DFT results

Within r2SCAN+rVV10, Ag3BaSb2 [No. 164] is found to have a wavelength (dip in reflectance) of 700 nm and a reflectance (dip in reflectance) of 29 %.
The 193Ir Mössbauer spectrum of Sc3Ir2Zn [Cmmm] was studied in DFT-r2SCAN, where its isomer shift against Ir metal (Ir) equals 1.48 mm/s.